Calculated properties

compound & case & functional & remark & result \\
\hline
non-crystalline HfO$_{2}$ with 6.7 surface OH groups per square nanometer & (cyclopentadienyl)tris(dimethylamido)hafnium adsorbed on a full inhibitor layer of acetic acid (bound by AcOH + OH* → C2H3O2* + H2O; 6.7 per nm²), less one molecule per cell,, 1.19 nm² of surface per supercell & transition-state theory on optB88-vdW//r2SCAN+rVV10 & not checked against measurements; a better pose may have been missed; one patch of a glass that a learned potential made; with estimated vibrations & activation energy for molecular desorption from the Arrhenius equation at 250 °C 0.90 eV; log10 of the molecular desorption rate constant in s⁻¹ at 150 °C 8.4; log10 of the molecular desorption rate constant in s⁻¹ at 250 °C 10.5; log10 of the molecular desorption rate constant in s⁻¹ at 350 °C 11.8 \\
gas-phase oxidative addition Ru(PhEt) + H2 → RuH2(PhEt) & PhEt: ethylbenzene & PW6B95-D3(BJ)//ωB97X-D3(BJ) (ωB97X-V for some structures) & the same calculation in ωB97M-V missed its lab check on activation energies; DFT didn't confirm the whole path & enthalpy of the transition state at 298 K relative to the separated reactants for step 2 of 2 on the triplet pathway -51.7 kJ mol⁻¹ \\
metal–ligand bond scission in the adsorbed Ru(acac)3 precursor giving surface-bound Ru(acac)2 and acac species on Ru(10$\bar{1}$5) & acac: acetylacetonate & RPBE//rev-vdW-DF2 & this method puts whole depositions too far uphill & reaction energy relative to isolated adsorbed species, without coadsorbate interactions -1.69 eV \\
amorphous In-Zn oxide (In:Zn = 1:3) & Zn atom (bonded to 4 O at 1.92 to 2.05 Å) (the lower in coupling of 2 such), defect-free, quenched sample 2 & r2SCAN & such values missed their lab check; a learned potential made the glass & QCC C_Q for Zn-67 -16.2 MHz; asymmetry parameter η of the electric field gradient tensor 0.88 \\